Computed values

Crystal  Space group  Method  DOS at EF with SOC [per eV per atom]
Sc₈CP₃Te₄  R3̄m  r2SCAN  0.41